DFT results

With r2SCAN+D3(BJ)-ATM, we obtain for ordered Mo0.875W0.125N [C2/m] (remark: doubtful: it includes the strain energy of another functional's geometry) a mixing energy relative to MoN and WN in the P63/mmc structure of 8.694 meV per atom.